DFT results

Within r2SCAN with HSE06 band edges, the point defect N_Al in ScAl₃N₄ in Cm (on the 2a site, fractional coordinates 0.49, 0, 0.49) is found to have an emission width at 300 K (hole capture at charge -1) of 0.62 eV.